Computed values

bare W(110), surface W atom (bonded to 10 W, and to C and Co of the adsorbate; level with the adsorbate-free surface's top heavy atom) beside the adsorbed product of the step CCTBA → CO* + C11H10Co2O5* (CCTBA dissociates at its Co-C bond), coverage 0.88 per nm² | RPBE ΔSCF on r²SCAN+rVV10 geometries (remark: its lab check passed, but had no case like this; the product may have lower forms) | E_B(W 4f7/2) (E_F = 0, calibrated to one experimental line): 31.18 eV | W 4f7/2 BE shift from the substrate signal: -0.21 eV